{"formula": "TaNb2Cr2Mo", "sg": "Cmmm", "case": "-1.2% equibiaxial strain in (010)", "xc": "DFT-HSE06", "calculated bandgap [eV]": 0.00}